Simulation summary

H interstitial near the amorphous HfO₂/amorphous SiO₂ interface, 2.3 Å inside a-SiO₂ from interface 2, coordinated by 1 O (q = +1) or 1 Si (q = -1)
functional: DFT-r2SCAN
remark: one site in one model; not converged with the cell's size; its depth differs with its charge; the same calculation in HSE06 missed its lab check
trap energy ET − EV for the +1/-1 transition, with respect to the a-HfO₂ valence band: 2.86 eV

an O vacancy near the interface of amorphous HfO2 on amorphous Al2O3, 5.1 Å into the amorphous Al2O3 from interface 2, at a site bonded to 3 Al
functional: DFT-r2SCAN
remark: one site in one model; a metastable level in HSE06; not converged with the cell's size; a lower structure may be missing; the same calculation in HSE06 missed its lab check
trap energy ET − EV for the +2/+1 transition, with respect to the a-HfO₂ valence band: 2.86 eV